When the reaction Si2H6(g) → Si2H5* + H* (dissociative adsorption) at the two atoms of one dimer (bare Ge and bare Ge) on clean Si0.75Ge0.25(001)-(2×1) at the in-plane lattice constant of Si (−1.0% strain) (A = 2.36 nm² per surface cell) is calculated with RPBE//r2SCAN+rVV10 (remark: not checked against measurements; one random arrangement of the alloy), the adsorption energy before reaction (negative if bound) is 0.11 eV and the reaction energy (from the separated reactants to the product) is -0.80 eV.

When one Cr atom on free-standing graphene with a divacancy whose 4 rim atoms are replaced by O (at its deepest site) is calculated with r2SCAN+rVV10, the distance from the sheet's mid-plane is 0.08 Å, the Bader charge of Cr is 1.30 e, the Hirshfeld moment of Cr is 3.48 μB, the net spin moment is 4 μB, the shortest Cr-O distance is 1.86 Å and the shortest Cr-C distance is 1.99 Å.

We ran B2GP-PLYP-D3(BJ)//ωB97X-D3(BJ) on the gas-phase dissociation InH2(OEt) → InH2 + OEt (remark: not checked against measurements; a structure keeps a stray imaginary mode) and found that its bond dissociation energy at 0 K is 3.39 eV.

When the reaction O-SiH2(NEt2)* → O-SiH2(NHEt)* + CH2=CH2 (alkene elimination; following O-H* + SiH2(NEt2)2 → O-SiH2(NEt2)* + HNEt2; the grafted Si is bonded to one O of the surface) on SiO2(101) surface (α-cristobalite) bearing 4.9 OH/nm² as single silanols (A = 1.63 nm² per surface cell) is calculated with r2SCAN+rVV10, the Bader charge of the reacting O atom at the transition state is -1.51 e and the Bader charge of the reacting N atom at the transition state is -1.39 e.

When the reaction CH3O3S* → CH3O2S* + O* at a full inhibitor layer of methanesulfonic acid (bound by MeSO3H → CH3SO3* + ½ H2; 6.1 per nm²) on clean W(110) (A = 1.48 nm² per cell) is calculated with r2SCAN+rVV10 (remark: this method missed its lab check on layers' densities and losses; the products may lie far above their lowest places), the reaction energy (to the adsorbed products) is -0.95 eV.

When an O atom (bonded to 2 In and 1 Ga; 3.35 Å from the defect) at interstitial H (charge -1; as a hydroxyl; nearest metals Zn at 2.6 Å, Ga at 2.7 Å, In at 2.7 Å, Zn at 2.8 Å and Ga at 2.8 Å) in amorphous InGaZnO4 is calculated with LAK on r2SCAN geometries (remark: such values missed their lab check; a learned potential made the glass; metals trap two of the electrons, and in HSE06 such forms are almost never as stable as charge +1), the quadrupole coupling C_Q of ¹⁷O is 4.48 MHz.

We ran r2SCAN-D4/SMD//B3LYP-D4 on the aqueous cleavage of the Si-O bond of Si(OSiH3)2(OH)-OSiH3 (a cluster model of SiO2) by water (helped by H2PO4⁻) (3 further explicit waters, etchant at 1 mol/L, associative path) (remark: this method missed its lab check; in ωB97M-V/SMD it lies below a neighboring minimum, so is no barrier from that side) and found that its Gibbs energy of the third transition state relative to the separated reactants (H transfer, 25 °C) is 45.8 kJ/mol and its Gibbs energy of the fourth transition state relative to the separated reactants (Si-O breaks, 25 °C) is 52.7 kJ/mol.

We ran GGA-PBEsol on O at the Cu/TaN coincidence phase boundary, (111) plane of Cu against the Ta-terminated (0001) plane of WC-type TaN (one solute per 0.66 nm² of interface, lattice-matched at 4:3 surface cells with a 30° twist, mismatch strain of -0.6% and -0.6% taken up by TaN) (remark: not checked against measurements; an idealized interface, with no sites tried inside the TaN) and found that its segregation energy from an interstitial site in bulk Cu (negative if bound) (most stable site) is -2.74 eV.

We ran B2GP-PLYP-D3(BJ)//ωB97X-D3(BJ) on the gas-phase dissociative ionization e⁻ + IrCp(C2Me2)(CO) → Ir(C2Me2)(CO)⁺ + Cp + 2 e⁻ (C2Me2: 2-butyne) (remark: not checked against measurements) and found that its thermochemical threshold energy at 0 K is 11.01 eV.

When an O vacancy near the interface of amorphous Al2O3 on amorphous In3GaZn2O8 (2.1 Å into the amorphous Al2O3 from interface 2, total charge +2, reaction: H in the O vacancy + H on a nearby anion → the vacancy + H2) is calculated with r2SCAN + transition-state theory with a kT/h prefactor (remark: one path at one site in one model; the reactants have a lower arrangement; not checked against measurements), the log10 of the zero-point-corrected forward rate per second (at 125 °C) is 5.1 and the log10 of the zero-point-corrected forward rate per second (at 400 °C) is 8.5.

We ran transition-state theory on optB88-vdW//r2SCAN+rVV10 on the reaction [C5HF6O2]* + Mo(CO)6 → [C5HF6O2]Mo(CO)5* + CO at a full inhibitor layer of hexafluoroacetylacetone (enol) (bound by Hhfac + OH* → C5HO2F6* + H2O; 2.7 per nm²), less one molecule per cell, on amorphous Al2O3 with 7.2 OH per nm² (1.11 nm² cell, gas at 10 Pa) (remark: not checked against measurements; one patch of a glass that a learned potential made; the slab has a lower form; with estimated vibrations) and found that its log10 of the net rate per site in s⁻¹, ignoring competing reactions (150 °C) is -14.8, its log10 of the net rate per site in s⁻¹, ignoring competing reactions (250 °C) is -12.0 and its log10 of the net rate per site in s⁻¹, ignoring competing reactions (350 °C) is -10.1.

When an S atom (bonded to H and C, and to 2 Ru of the surface) of intact adsorbed HexSH on clean Ru(0001) (coverage 0.99 × 10¹⁴ cm⁻²) is calculated with r2SCAN ΔSCF on r2SCAN+rVV10 geometries (remark: its lab check passed, but had no case like this; at best metastable, as a reacted form is lower), the core-level S 2p3/2 binding energy (from the Fermi level, calibrated to one measured line) is 164.00 eV.

When the boron–molybdenum neutral-atom pair in isolation (lowest state found, referenced to the free atoms) is calculated with scalar-relativistic LDA (remark: not checked against measurements), the interaction energy (0.125 Å apart) is 9723.6 eV, the interaction energy (0.15 Å apart) is 7022.7 eV, the interaction energy (0.2 Å apart) is 4107.4 eV, the interaction energy (0.25 Å apart) is 2662.0 eV, the interaction energy (0.3 Å apart) is 1787.9 eV and the interaction energy (0.35 Å apart) is 1224.6 eV.

When the reaction AlCl* → Al* + Cl* on Al/Ni-terminated NiAl(110) precovered with 10.7 O per nm² (0.94 nm² cell) is calculated with optB88-vdW//rev-vdW-DF2 (remark: the same calculation in rev-vdW-DF2 missed its lab check on clean surfaces' barriers; the surface itself rearranges; only an estimate, as no saddle converged; the top lies below the separated reactants or products), the activation barrier from the adsorbed reactant is 1.04 eV and the reverse activation barrier from the separately adsorbed products is -0.48 eV.

When the reaction SiH4(g) → SiH3* + H* (dissociative adsorption; SiH3 goes to the P atom and H to the In atom) at two top atoms that surface each other across a trough (bare In and bare P) on clean InP(110) (1.47 nm² cell) is calculated with r2SCAN+rVV10 (remark: not checked against measurements), the adsorption energy before reaction (negative if bound) is -0.36 eV and the reaction energy (from the separated reactants to the product) is -0.34 eV.

When the initial uptake of MoCl5 after the inhibitor butylphosphonic acid (100 Pa; a full layer wherever it stays) on TiN(111) having a complete layer of O at the next N positions with H on one O in three, as against amorphous SiO2 with 4.1 OH/nm² (precursor pressure of 10 Pa) is calculated with transition-state theory on r2SCAN+rVV10 (no better than guessing on published processes) (remark: this method missed its lab check on sticking probabilities; first steps on ideal surfaces, not a film's selectivity; one patch of a glass that a learned potential made; the slab has a lower form; this approach missed its lab check on selectivity; uptake on SiO2 is rough; uptake on oxidised TiN is rough), the log10 of the uptake rate on oxidised TiN over that on SiO2 (250 °C) is 4.6, the log10 of the uptake rate on oxidised TiN over that on SiO2 (400 °C) is 4.6 and the log10 of the uptake rate on oxidised TiN over that on SiO2 (550 °C) is 4.5.

When the reaction 2 Ru(Me-amd)2(CO)2(g) + 9 SiH2Cl2(g) → Ru2Si3(s) + 6 SiHCl3(g) + 4 CH3NCCH2(g) + 4 HCN(g) + 4 CO(g) + 12 H2(g) (Me-amd: N,N'-dimethylacetamidinate) is calculated with optB88-vdW//rev-vdW-DF2 (remark: this method missed its lab check, putting depositions too far uphill), the electronic reaction energy is 14.38 eV, the reaction free energy with each gas at 1 bar (200 °C) is -0.12 eV, the reaction free energy with each gas at 1 bar (300 °C) is -2.63 eV and the reaction free energy with each gas at 1 bar (400 °C) is -5.17 eV.

When a freestanding 0.61-nm-thick (100)-oriented thin film of Al3Sc (scandium trialuminide) in Pm-3m (3 atomic layers thick, Al-terminated top and bottom, top side covered with 6 ordered N adatoms per nm², current in the [010] direction at 300 K) is calculated with RPBE on rescaled r2SCAN geometries (remark: not checked against measurements), the ballistic conductance per width is 2.84 G₀/nm, the ballistic conductance per cross-sectional area is 0.354 ×10¹⁵ S/m², the ratio to the bulk's ballistic conductance per area is 0.618, the ratio to the bulk's conductivity (at the same constant relaxation time) is 0.360 and the ratio to the clean film's ballistic conductance (along the same crystal direction) is 0.501.

When O interstitial in amorphous In-Ga-Zn-O (In:Ga:Zn = 5:1:6) (site whose relaxed q = 0 state is a peroxy group, bonds in Å: first O to Ga 1.88 and Zn 1.98, second O to Zn 1.98 and 2.01) is calculated with HSE06 (remark: a learned potential made the glass; not checked against measurements, and a related check on crystals missed; a single hole may be bound too weakly; one site in one model; includes a lasting rearrangement of the glass), the effective correlation energy U is -0.93 eV.

When polar orthorhombic (Pca21) ZrO2 with Mg on 3.12% of the cation sites and Mo on 3.12% of the cation sites (stress-free, one quasi-random Zr30MgMoO64 cell, single domain, axis 1 the long one and 3 along the polarization as counted from fluorite) is calculated with GGA-PBEsol (remark: not checked against measurements), the elastic constant C11 is 329 GPa, the elastic constant C22 is 358 GPa, the elastic constant C33 is 351 GPa, the elastic constant C23 is 117 GPa, the elastic constant C13 is 97 GPa and the elastic constant C12 is 127 GPa.

When [WO(O2)(OH)2(H2O)2](aq) ⇌ [WO2(O2)(OH)]⁻(aq) + 2 H2O + H⁺(aq) (ligand, in any protonation state: peroxide) is calculated with ωB97M-V/SMD//B3LYP-D4 with 12 explicit outer waters plus a DLPNO-CCSD(T) correction found without them (remark: the same calculation in ωB97M-V/SMD missed its lab check; the method's mean absolute error on like measurements is 1.9 log units), the pKa at 25 °C is 4.3.

We ran RPBE//rev-vdW-DF2 on the surface reaction SiHF3_ads → SiHF2_ads + F_ads on single-crystal Ir(211) (remark: it probably has a faster way to split; DFT didn't follow the whole path; the reactant is unbound in this method, so this means little) and found that its activation barrier from the adsorbed reactant is 1.00 eV.

We ran transition-state theory on rev-vdW-DF2//r2SCAN+rVV10 on the reaction GeH2(g) + H* → GeH3* (insertion in a surface bond) at a surface Si atom on H/Si(001)-(2×1) (A = 2.36 nm² per surface cell) (remark: not checked against measurements) and found that its log10 of the rate constant of crossing the barrier in s⁻¹ (from the adsorbed state, 400 °C) is 11.8 and its log10 of the rate constant of crossing the barrier in s⁻¹ (from the adsorbed state, 600 °C) is 12.3.

When wurtzite-structure Al0.83Sc0.17N with 12.5% of its cation sites occupied by Lu (0 GPa, Al34Sc8Lu6N48 quasirandom supercell, single configuration) is calculated with GGA-PBEsol (remark: not checked against measurements), the lattice constant a is 3.270 Å and the lattice constant c is 5.016 Å.

When gaseous C2Cl4 (name: tetrachloroethylene) is calculated with PBE0-D3(BJ)//ωB97X-D3(BJ), the vertical ionization energy is 9.22 eV and the adiabatic ionization energy is 8.93 eV.

When interstitial H next to interstitial H in cubic BAs in F-43m (charge 0, C3v symmetry, local vibrational mode: the 3rd highest of 6, a bend or wag of H across its bond to B, 2-fold degenerate) is calculated with r²SCAN (remark: the cell may be too small), the share of the mode's kinetic energy (on the defect's H nearest to B) is 0.98.

When a Ga atom (bonded to 4 O; 2.55 Å from the defect) at an O vacancy holding two H (charge +2; as one H on metal and a hydroxyl; the missing O was bonded to 1 In, 2 Ga and 1 Zn; nearest metals Ga at 1.7 Å, Ga at 2.2 Å, In at 2.4 Å, Zn at 2.5 Å and Zn at 3.6 Å) in non-crystalline In–Ga–Zn oxide with [In]:[Ga]:[Zn] = 1:2:1 is calculated with LAK on r2SCAN geometries (remark: such values missed their lab check; a learned potential made the glass; the sign means little, as η is near 1), the quadrupole coupling C_Q of ⁷¹Ga is 18.9 MHz.

When V_Si on the Hf/Si-terminated (110) surface of FeB-type HfSi (ideal bulk-truncated surface) is calculated with r²SCAN (remark: this method missed its lab check on pure metals' adatoms; a lower path may exist; uses lower magnetic states in which it wasn't relaxed; another, rearranged cut of this plane is lower; this ideal face wouldn't be stable in equilibrium), the migration barrier (along [001]) is 2.56 eV, the activation energy of diffusion, formation plus migration (along [001], stoichiometric crystal at 300 °C) is 4.80 eV, the migration barrier (across [001]) is 2.71 eV and the activation energy of diffusion, formation plus migration (across [001], stoichiometric crystal at 300 °C) is 4.95 eV.

We ran CCSD(T)//ωB97X-D3(BJ) on the gas-phase dissociative electron attachment e⁻ + AsH(tBu) → As(tBu) + H⁻ (remark: not checked against measurements) and found that its thermochemical threshold energy at 0 K is 2.17 eV.

When the splitting of surface-bound TiCl3 into adsorbed TiCl2 and one chlorine adatom on the silicon-terminated (111) face of C54-structure TiSi2 precovered with 13.2 extra silicon atoms per square nanometer (in-plane cell area 1.36 nm²) is calculated with harmonic transition-state theory on optB88-vdW//rev-vdW-DF2 (remark: the same calculation in rev-vdW-DF2 missed its lab check on clean surfaces' barriers; the surface itself rearranges; an adsorbed state may be short-lived; the search may have missed a lower arrangement of the layer), the log10 of the backward rate constant in s⁻¹ (300 °C, per site at unit coverages) is 5.0.

We ran ωB97X-D3(BJ) on the gas-phase reaction Hf(CH3)2Cp2 + Si(OH)(CH3)(OSiH3)2 → Hf(OSi(CH3)(OSiH3)2)(CH3)Cp2 + CH4 (second reactant: a molecular model of a silanol beside a methyl; surface modeled: a low-k organosilicate) and found that its reaction entropy at 298 K and 1 bar is -77.3 J/(mol K) and its zero-point contribution to the reaction enthalpy is 4.4 kJ/mol.

When tetragonal HfO2 in P42/nmc with Gd at 6.25% and Si at 3.12% of the cation sites and O vacancies at 1.56% of the O sites for charge neutrality (0 GPa, Hf29Gd2SiO63 quasirandom supercell, single configuration) is calculated with r2SCAN+rVV10 (remark: the tetragonal cell is distorted, and is tetragonal only on average; the atoms moved further after the cell was relaxed, which leaves some stress), the mean Bader charge of Gd is 2.23 e, the mean Bader charge of Hf is 2.73 e, the mean Bader charge of Si is 3.31 e and the mean Bader charge of O is -1.38 e.